DFT results

compound, symmetry, system, functional, remark, substitutional energy [eV]
LaRu2P2, I4/mmm, "Te substituting for P, 1 in 10", LAK, doubtful: it includes the strain energy of another functional's geometry, 1.71
MoSTe, Cm, "V substituting for Mo (site 1 of 3), 1 in 9", PET-OMat-S+D3(BJ) (machine-learned potential), -, -0.16
Zn6S5Se, #156, "Cd_Zn (site 2 of 6), on 1 of 18 sublattice sites", DFT (PBE), -, 0.43
RbKSe3, #1, "As_Se (site 2 of 4), on 1 of 18 sublattice sites", PET-OMat-S (machine-learned potential), -, 1.33
magnesium gallium oxide, #141, "Cu_Mg, on 1 of 4 sublattice sites", DFT (PBEsol), doubtful: it includes the strain energy of another functional's geometry, 5.21
TaWSSe3, #156, "Bi_S, on 1 of 4 sublattice sites", r²SCAN+rVV10, doubtful: it includes the strain energy of another functional's geometry, 2.95
beta-indium(II) selenide, -, "S_Se, on 1 of 16 sublattice sites", MACE-MPA-0+D3(BJ) (machine-learned potential), -, -0.17
WMoS3Se, P3m1, "Re substituting for Mo, 1 in 4", PET-OMat-S (machine-learned potential), doubtful: it includes the strain energy of another functional's geometry, 1.36
tetragonal tungsten silicide, #139, "Mo_W, doped at 1 in 9, biaxially strained by -0.5% in the (001) plane", MACE-MPA-0 (machine-learned potential), -, -0.43
GeSiO4, C2221, "Ga substituting for Ge, 1 in 4", MACE-MPA-0+D3(BJ) (machine-learned potential), -, 1.21
Sc2InGaN4, #139, "Cd_Ga, on 1 of 4 sublattice sites", DFT (PBE), -, 1.73
cobalt pentlandite (Co9S8), -, "Ni_Co (6-fold site), on 1 of 18 sublattice sites", DFT (PBEsol), -, 0.47